With DFT-PBEsol, we obtain for yttrium disilicide in P6/mmm, #191 (sheared by +3.6% between the [0001] and [1-100] axes) a lowest ω_opt(Γ) (< 0 if imaginary) of 140.2 cm-1.
Calculations on Zn2SiGePAs3 in P1, #1 with mBJ yield a calculated VBM–CBM gap of 1.5 eV.
With PBEsol+DMFT, we obtain for Fe2Co in Fd-3m, #227 (using the Fe2Pd cell parameters) a largest persistent d-electron local moment in the paramagnet of 1.738 μB and a largest instantaneous d-electron local moment of 2.335 μB.
With EAM (force field), we obtain for Ta2Pt in I4/mcm, #140 a bulk modulus B of 195 GPa.
Calculations on BiInO2S in P4mm with DFT-r2SCAN (remark: without LO-TO splitting) yield an ω_max(Γ) of 531 cm-1.
Calculations on HfMoN in P4/nmm with DFT-r2SCAN yield a bulk resistivity × MFP, c direction of 15.01 10⁻¹⁶ Ω m².
With HSE06+D3(BJ), we obtain for 1T-vanadium disulfide in P-3m1, #164 (remark: doubtful) a calculated VBM–CBM gap of 0.3 eV.
Calculations on ordered Si0.5Ge0.125Sn0.375 in Pmm2, #25 (P = 2 GPa) with DFT-r2SCAN yield a maximum first-shell Ge–neighbour separation r_max of 2.582 Å and a change in cell volume of -2.753 %.
With PET-OMAD-S (machine-learned potential), we obtain for YSc5WO12 in P1, #1 an average volume per atom of 12 Å3/atom.
Calculations on Pd3Ag in Pm-3m (-2.25% biaxial strain in the (001) plane) with DFT (LDA) (remark: doubtful) yield a Fermi velocity averaged over the Fermi surface of 3.029 10⁵ m/s.
With HSE06+D3(BJ), we obtain for Se2Cl in C2/m, #12 an average volume per atom of 25 Å3/atom.
With AM05, we obtain for TaZrMn4 in F-43m, #216 a formation energy from the elements of -0.2 eV atom⁻¹.
Calculations on CsNa2As in Fm-3m, #225 with SCAN yield a direction-averaged hole mass mh (harmonic mean) of 0.296 m_0.
Calculations on Al3NAs2 in I-4m2, #119 (+1.5% strain applied along the [110] axis) with DFT-r2SCAN yield a strain averaged over the two transverse directions of -0.483 %.
With DFT-PBEsol, we obtain for VW in P-3m1, #164 (superlattice with 3/3 periodicity) a bulk resistivity × MFP, c direction of 7.958 10⁻¹⁶ Ω m².
With DFT-HSE06, we obtain for AuAg4In in Pm an average DOS within approximately ±0.4 eV of the Fermi level of 0.235 states/eV per atom.
With DFT-PBEsol, we obtain for Ba3Hf2TiP6 in C2/m an average DOS within approximately ±0.4 eV of the Fermi level of 0.266 states/eV per atom, a GH of 42.99 GPa, a modulus of elasticity (Hill average) of 108.7 GPa, a max. Γ phonon freq. (computed cell) of 318.9 cm-1, an E_mix (ref. BaTiP2 and BaHfP2, both R-3m) of 7.844 meV atom⁻¹ and a Voigt-Reuss-Hill Poisson ratio ν_VRH of 0.264.
With MACE-MPA-0+D3(BJ) (machine-learned potential), we obtain for LaSbO4 in C2/c a GH of 63.17 GPa, a modulus of elasticity (Hill average) of 163.5 GPa, a Voigt-Reuss-Hill Poisson ratio ν_VRH of 0.294, a polycrystalline longitudinal sound velocity of 5.805 km/s, an isotropic aggregate VS of 3.137 km/s and a Debye temperature from elastic constants of 432.5 K.
Calculations on TaV2Mo5 in I4/mmm, #139 with PET-OMAD-S (machine-learned potential) yield a bulk modulus B of 228 GPa.
Calculations on Ag2HgGeSSe3 in Cm (+1% biaxial strain in the (001) plane) with DFT-PBEsol yield a lowest ω_opt(Γ) (< 0 if imaginary) of 20.54 cm-1.
With DFT-r2SCAN, we obtain for Li3TaSSe3 in R3m an average high-frequency dielectric constant of 3.148, a directionally averaged long-wavelength refractive index of 1.774 and a birefringence Δn (ne − no) of -0.029.
With DFT (LDA), we obtain for CdHg2Zn2Te5 in R3m, #160 a direction-averaged hole mass mh (harmonic mean) of 0.073 m_0.
Calculations on MgAg2SnS4 in P-42m, #111 (-3% biaxial (001) strain at constant perpendicular cell length) with DFT-PBEsol yield a lowest ω_opt(Γ) (< 0 if imaginary) of -26.24 cm-1.
Calculations on magnesium nitride chloride in P6_3/mmc, #194 with DFT-r2SCAN (remark: without LO-TO splitting) yield an ω_max(Γ) of 601 cm-1.